Simulation summary

At the r2SCAN+rVV10 on rev-vdW-DF2 geometries level, an ordered monolayer of the carboxylic acid C11H5F17O2 (R-COOH → RCOO* + ½ H2, R = 1H,1H,2H,2H-perfluorodecyl) on pristine Cu(110) (grafting density 3.19 molecules/nm², 2 per simulation cell) (remark: not checked against measurements) shows a WF of the uncoated surface of 4.56 eV.

According to optB88-vdW on rev-vdW-DF2 geometries, an ordered monolayer of the carboxylic acid C13H26O2 (R-COOH → RCOO* + ½ H2, R = dodecyl) on pristine Ti(0001) (grafting density 5.39 molecules/nm², 2 per simulation cell) (remark: not checked against measurements; r2SCAN+rVV10's magnetism here may be an artefact; noisy by about 0.05 eV) has a WF of the uncoated surface of 4.58 eV.

According to optB88-vdW on rev-vdW-DF2 geometries, an ordered monolayer of the alkyne C8H6 (R-C≡CH → RCC* + ½ H2, R = phenyl) on bare Ni(111) (3.21 molecules per nm², 1 per cell) (remark: not checked against measurements; noisy by about 0.05 eV) has a WF of the uncoated surface of 5.38 eV.

At the rev-vdW-DF2 level, an ordered monolayer of the phosphonic acid C4H11O3P (R-PO(OH)2 → RPO3H* + H*, R = butyl, H* on a surface anion) on clean RuO2(110) (grafting density 3.4 molecules/nm², 2 per simulation cell) (remark: not checked against measurements; r2SCAN+rVV10's magnetism here may be an artefact) shows a WF of the uncoated surface of 5.68 eV.

According to BEEF-vdW on rev-vdW-DF2 geometries, an ordered monolayer of the alkyne C12H5F17 (R-C≡CH → RCC* + ½ H2, R = 1H,1H,2H,2H-perfluorodecyl) on pristine Al(111) (grafting density 3.63 molecules/nm², 1 per simulation cell) (remark: not checked against measurements) has a WF of the uncoated surface of 4.28 eV.

According to optB88-vdW on rev-vdW-DF2 geometries, an ordered monolayer of the carboxylic acid C12H24O2 (R-COOH → RCOO* + ½ H2, R = undecyl) on pristine Ir(111) (grafting density 5.24 molecules/nm², 1 per simulation cell) (remark: not checked against measurements; noisy by about 0.05 eV) has a WF of the uncoated surface of 5.77 eV.

At the optB88-vdW on rev-vdW-DF2 geometries level, an ordered monolayer of the thiol C11H22S (R-SH → RS* + ½ H2, R = undec-10-enyl) on clean TiN(100) (grafting density 3.2 molecules/nm², 2 per simulation cell) (remark: not checked against measurements; noisy by about 0.05 eV) shows a WF of the uncoated surface of 3.19 eV.

At the optB88-vdW on rev-vdW-DF2 geometries level, an ordered monolayer of the thiol C11H24S (R-SH → RS* + ½ H2, R = undecyl) on pristine Rh(111) (grafting density 5.36 molecules/nm², 1 per simulation cell) (remark: not checked against measurements; noisy by about 0.05 eV) shows a WF of the uncoated surface of 5.47 eV.